Formula, Space group, Functional, Remark, Net moment [μB/atom]
α-Bi2O2(SeO3), "Aem2, orthorhombic", r2SCAN+rVV10, -, 0.00
KCuTe, P63/mmc, r²SCAN, -, 0.00
ZnSeO3, "Pnma, orthorhombic", r²SCAN, -, 0.00
RbHoBr4, "C2/c, monoclinic", r2SCAN+rVV10, 4f moments left out, 0.00
YAl3N4, "Cm, monoclinic", r2SCANh, -, 0.00
KTbO2, "P63/mmc, hexagonal", r2SCAN+rVV10, 4f moments left out, 0.00
Ta2NbTe6, "C2/m, monoclinic", r2SCAN+rVV10, -, 0.00
PdSbAs, P213, r²SCAN, -, 0.00
Sr2Y2O5, "Pbam, orthorhombic", r²SCAN, -, 0.00
BaZnGaF7, "P21/c, monoclinic", r2SCAN0, -, 0.00
LaAgF4, P4/mmm, HSEsol, -, 0.00
Ta3Ru4Cu, "Pmmm, orthorhombic", r²SCAN, -, 0.00
cubic Laves phase ZrCo2, -, r²SCAN, -, 0.68
Nb5W, "Cmmm, orthorhombic", r²SCAN, -, 0.00
Li2LaAu, Pmmn, r²SCAN, -, 0.00
Cs2Zr(BO3)2, R-3m, optB86b-vdW, -, 0.00
Ag3CuCl4, "Pmn21, orthorhombic", r2SCAN+rVV10, -, 0.00
CdSbAs, R3m, r2SCAN+rVV10, -, 0.00
TiSn4O10, "P42/mnm, tetragonal", HSE06, -, 0.00
Ca3Al2P4, "C2/c, monoclinic", r²SCAN, -, 0.00
InAs, "P42/mnm, tetragonal", r2SCAN+rVV10, -, 0.00
Ta2Si, "I4/mcm, tetragonal", r²SCAN, -, 0.00
ordered Ga0.2Al0.8Sb, "R3m, rhombohedral", HSE06, -, 0.00
ZnAu2O4, "I41/amd, tetragonal", r2SCAN+U, -, 0.00
V3GeC, Cmcm, r²SCAN, -, 0.00
Sr6Nb2O11, "P1, triclinic", r2SCANh, -, 0.00
Sc2In2N, "R-3m, rhombohedral", r²SCAN, -, 0.00
ordered CdSe0.25S0.75, "Pmn21, orthorhombic", r²SCAN, -, 0.00
Sc5GeTe4, C2/m, r2SCAN+rVV10, -, 0.00
gamma-Mg2GeO4, -, r2SCAN+rVV10, -, 0.00
Ca3SnN3, "R-3, rhombohedral", r²SCAN, -, 0.00
CaRu2Si2, "I4/mmm, tetragonal", r²SCAN, -, 0.00